YFeInGaN4 in No. 4 by DFT (r2SCAN) => ρ_calc 5.80 g cm⁻³, energy above the convex hull of competing phases 110 meV per atom, crystal binding energy relative to isolated atoms 4.75 eV per atom
PdBe2 in Fd-3m by DFT-PBEsol => ρ_calc 6.99 g cm⁻³, energy above the convex hull of competing phases 54 meV per atom, N(EF) 0.47 per eV per atom
Mg2GaPN4 in No. 31 by r²SCAN+rVV10 => ρ_calc 3.90 g cm⁻³, crystal binding energy relative to isolated atoms 4.70 eV per atom
Li4Cu3NiO7F in R3m by r²SCAN+U => ρ_calc 4.89 g cm⁻³, energy above the convex hull of competing phases 99 meV per atom
MgNi2GeO5 in C2/m by r²SCAN+U => ρ_calc 5.50 g cm⁻³
Mn2IF3 in No. 7 by r²SCAN+U => ρ_calc 4.05 g cm⁻³
Cu3Sn in Cmcm by DFT (r2SCAN) => ρ_calc 9.15 g cm⁻³, energy above the convex hull of competing phases 30 meV per atom, crystal binding energy relative to isolated atoms 3.71 eV per atom, N(EF) 0.23 per eV per atom; vs measured: Cu3Sn (phase not stated): density 8.9 g/cm³ (298 K)
Y3CuAs2O2 in No. 187 by r²SCAN+rVV10 => ρ_calc 5.90 g cm⁻³, energy above the convex hull of competing phases 73 meV per atom, crystal binding energy relative to isolated atoms 5.95 eV per atom, N(EF) 0.10 per eV per atom
VPO5 in C2/m by DFT (r2SCAN) => ρ_calc 2.68 g cm⁻³, energy above the convex hull of competing phases 211 meV per atom, crystal binding energy relative to isolated atoms 5.40 eV per atom
ScGeBO5 in P31 by DFT (r2SCAN) => ρ_calc 4.19 g cm⁻³, energy above the convex hull of competing phases 125 meV per atom, crystal binding energy relative to isolated atoms 6.14 eV per atom
Ga3Se4 in No. 58 by r²SCAN+rVV10 => ρ_calc 4.65 g cm⁻³, energy above the convex hull of competing phases 22 meV per atom, crystal binding energy relative to isolated atoms 3.51 eV per atom
ordered Cd0.5Zn0.5Sb2 in No. 22, no spin by r²SCAN+rVV10 => ρ_calc 6.30 g cm⁻³, crystal binding energy relative to isolated atoms 2.38 eV per atom
BaV6O16 in No. 2 by r²SCAN+U => ρ_calc 3.38 g cm⁻³, energy above the convex hull of competing phases 22 meV per atom
Ca3O2 in No. 193 by DFT (r2SCAN) => ρ_calc 2.71 g cm⁻³, energy above the convex hull of competing phases 205 meV per atom, crystal binding energy relative to isolated atoms 4.76 eV per atom, N(EF) 0.38 per eV per atom
TlAgCd6O8 in Fm-3m by DFT (r2SCAN) => ρ_calc 8.71 g cm⁻³, energy above the convex hull of competing phases 21 meV per atom, crystal binding energy relative to isolated atoms 3.19 eV per atom, N(EF) 0.11 per eV per atom
Mn5Fe in No. 12 by DFT (r2SCAN) => ρ_calc 6.82 g cm⁻³, energy above the convex hull of competing phases 24 meV per atom, crystal binding energy relative to isolated atoms 3.44 eV per atom, N(EF) 0.64 per eV per atom
Zr5FeAu2 in No. 62 by DFT (r2SCAN) => ρ_calc 9.32 g cm⁻³, energy above the convex hull of competing phases 53 meV per atom, crystal binding energy relative to isolated atoms 5.33 eV per atom, N(EF) 0.88 per eV per atom
MgCr(CO3)2 in No. 13 by r²SCAN+U+rVV10 => ρ_calc 3.40 g cm⁻³, energy above the convex hull of competing phases 83 meV per atom
Li3WO4(OH) in No. 1 by DFT (r2SCAN) => ρ_calc 5.03 g cm⁻³, energy above the convex hull of competing phases 9 meV per atom, crystal binding energy relative to isolated atoms 5.12 eV per atom
ordered V3In0.5Ga0.5 in No. 200 by DFT (r2SCAN) => ρ_calc 6.79 g cm⁻³, energy above the convex hull of competing phases 65 meV per atom, crystal binding energy relative to isolated atoms 4.26 eV per atom, N(EF) 0.66 per eV per atom
Na3Mg3Zr7NbN14 in No. 146 by DFT-PBEsol => ρ_calc 5.46 g cm⁻³, energy above the convex hull of competing phases 51 meV per atom
CoGaAl2 in Cm by DFT (r2SCAN) => ρ_calc 5.31 g cm⁻³, energy above the convex hull of competing phases 13 meV per atom, crystal binding energy relative to isolated atoms 4.00 eV per atom, N(EF) 0.23 per eV per atom
Zr2IrSn in P21/m by DFT (r2SCAN) => ρ_calc 9.60 g cm⁻³, energy above the convex hull of competing phases 42 meV per atom, crystal binding energy relative to isolated atoms 6.21 eV per atom, N(EF) 0.70 per eV per atom
SmRu2B2 in No. 70 by DFT (r2SCAN) => ρ_calc 8.53 g cm⁻³, energy above the convex hull of competing phases -74 meV per atom, N(EF) 0.34 per eV per atom